First-principles data

Cp adsorbed on Si-terminated PtSi(011) (axes b < a < c) by r2SCAN+rVV10//rev-vdW-DF2 (remark: the same calculation in rev-vdW-DF2 missed its lab check) => formation energy (against CH4(g) and H2(g)) 5.26 eV
a-Ga$_2$O$_3$:O_i, peroxide configuration when the defect charge is 0, one O coordinated to Ga at 1.97 and 2.01 Å, the other to Ga at 1.88 and 2.12 Å, Fermi energy at the conduction band edge, relative to ½O$_2$ by DFT-HSE06 (remark: a learned potential made the glass; not checked against measurements, and a related check on crystals missed; one site in one model) => formation energy (charge 0) 1.06 eV, formation energy (charge -2) -2.58 eV
CH3CNHCH adsorbed on Ru(0001) by r2SCAN+rVV10//rev-vdW-DF2 (remark: the same calculation in rev-vdW-DF2 missed its lab check) => formation energy (against CH4(g), NH3(g) and H2(g)) 2.88 eV
single F-for-O substitution in a low-density model of amorphous InGaZnO$_4$ at 5.53 g/cm³, E$_F$ = E$_{CBM}$, chemical potentials from ½F$_2$ and ½O$_2$, O site with bonds of 1.90 Å to Ga, 2.02 and 2.12 Å to Zn and 2.11 Å to In before substitution by DFT-HSE06 (remark: a learned potential made the glass; not checked against measurements; one site in one model; the ion has left its site, so it's more like an interstitial near a neutral vacancy; includes a lasting rearrangement of the glass) => formation energy (charge -1) -0.04 eV